gaseous FeI(CO)4, name: tetracarbonyliodoiron by binary-encounter-Bethe (BEB) theory on G0W0 levels//ωB97X-D3(BJ) (remark: not checked against measurements) => Maxwellian electron-impact ionization rate coefficient at Te = 2 eV 7.9e-16 m³/s, Maxwellian electron-impact ionization rate coefficient at Te = 3 eV 5e-15 m³/s, Maxwellian electron-impact ionization rate coefficient at Te = 5 eV 2.7e-14 m³/s, Maxwellian electron-impact ionization rate coefficient at Te = 10 eV 1.3e-13 m³/s
gaseous Ir(Me-amd)(CO)2, name: dicarbonyl(N,N'-dimethylacetamidinato)iridium by binary-encounter-Bethe (BEB) theory on G0W0 levels//ωB97X-D3(BJ) (remark: not checked against measurements) => Maxwellian electron-impact ionization rate coefficient at Te = 2 eV 1.4e-15 m³/s, Maxwellian electron-impact ionization rate coefficient at Te = 3 eV 8.2e-15 m³/s, Maxwellian electron-impact ionization rate coefficient at Te = 5 eV 4.4e-14 m³/s, Maxwellian electron-impact ionization rate coefficient at Te = 10 eV 2.1e-13 m³/s
gaseous GeF4(OMe2), name: (dimethyl ether)tetrafluorogermanium by binary-encounter-Bethe (BEB) theory on G0W0 levels//ωB97X-D3(BJ) (remark: not checked against measurements) => Maxwellian electron-impact ionization rate coefficient at Te = 2 eV 5.8e-17 m³/s, Maxwellian electron-impact ionization rate coefficient at Te = 3 eV 8.6e-16 m³/s, Maxwellian electron-impact ionization rate coefficient at Te = 5 eV 9e-15 m³/s, Maxwellian electron-impact ionization rate coefficient at Te = 10 eV 6.7e-14 m³/s
gaseous GeF(OH)2, name: fluorodihydroxogermanium by binary-encounter-Bethe (BEB) theory on G0W0 levels//ωB97X-D3(BJ) (remark: not checked against measurements) => Maxwellian electron-impact ionization rate coefficient at Te = 2 eV 1e-16 m³/s, Maxwellian electron-impact ionization rate coefficient at Te = 3 eV 9.7e-16 m³/s, Maxwellian electron-impact ionization rate coefficient at Te = 5 eV 7.5e-15 m³/s, Maxwellian electron-impact ionization rate coefficient at Te = 10 eV 4.5e-14 m³/s
gaseous TiCl, name: titanium monochloride by binary-encounter-Bethe (BEB) theory on G0W0 levels//ωB97X-D3(BJ) (remark: not checked against measurements) => Maxwellian electron-impact ionization rate coefficient at Te = 2 eV 8.8e-16 m³/s, Maxwellian electron-impact ionization rate coefficient at Te = 3 eV 4.7e-15 m³/s, Maxwellian electron-impact ionization rate coefficient at Te = 5 eV 2.1e-14 m³/s, Maxwellian electron-impact ionization rate coefficient at Te = 10 eV 8.2e-14 m³/s
gaseous Rh(acac)(C2H4)2, name: (acetylacetonato)bis(ethylene)rhodium by binary-encounter-Bethe (BEB) theory on G0W0 levels//ωB97X-D3(BJ) (remark: not checked against measurements) => Maxwellian electron-impact ionization rate coefficient at Te = 2 eV 1.6e-15 m³/s, Maxwellian electron-impact ionization rate coefficient at Te = 3 eV 1e-14 m³/s, Maxwellian electron-impact ionization rate coefficient at Te = 5 eV 5.6e-14 m³/s, Maxwellian electron-impact ionization rate coefficient at Te = 10 eV 2.6e-13 m³/s
gaseous PtBr(CO), name: bromo(carbonyl)platinum by binary-encounter-Bethe (BEB) theory on G0W0 levels//ωB97X-D3(BJ) (remark: not checked against measurements) => Maxwellian electron-impact ionization rate coefficient at Te = 2 eV 5.1e-16 m³/s, Maxwellian electron-impact ionization rate coefficient at Te = 3 eV 3.9e-15 m³/s, Maxwellian electron-impact ionization rate coefficient at Te = 5 eV 2.3e-14 m³/s, Maxwellian electron-impact ionization rate coefficient at Te = 10 eV 1.1e-13 m³/s
gaseous CoI(CO)3, name: tricarbonyliodocobalt by binary-encounter-Bethe (BEB) theory on G0W0 levels//ωB97X-D3(BJ) (remark: not checked against measurements; a ground state's spin is unsure) => Maxwellian electron-impact ionization rate coefficient at Te = 2 eV 8.4e-16 m³/s, Maxwellian electron-impact ionization rate coefficient at Te = 3 eV 5.2e-15 m³/s, Maxwellian electron-impact ionization rate coefficient at Te = 5 eV 2.7e-14 m³/s, Maxwellian electron-impact ionization rate coefficient at Te = 10 eV 1.2e-13 m³/s